Nb2PS (P-6m2, #187) by r2SCAN (remark: the crystal is unstable) -> energy liberated by reaction with solid Al 0.88 eV per Al atom
RuNi2Ta2Si (Cmcm, #63) by r2SCAN (remark: the crystal is unstable) -> energy liberated by reaction with solid Al 2.60 eV per Al atom
HfNiSi (Pnma) by r2SCAN -> energy liberated by reaction with solid Al 0.42 eV per Al atom, weight gain in the first step of aluminum uptake 5.1 %
In3Sr7O2 (Cmmm, #65) by r2SCAN -> energy liberated by reaction with solid Al 0.37 eV per Al atom, weight gain in the first step of aluminum uptake 6.8 %
inverse perovskite SnCa3O by r2SCAN -> energy liberated by reaction with solid Al 0.05 eV per Al atom, weight gain in the first step of aluminum uptake 42.3 %
InZr4Si4 (Immm, #71) by r2SCAN (remark: the crystal is unstable) -> energy liberated by reaction with solid Al 0.28 eV per Al atom
ScNi6In6 (P6/mmm) by r2SCAN (remark: the crystal is unstable) -> energy liberated by reaction with solid Al 1.55 eV per Al atom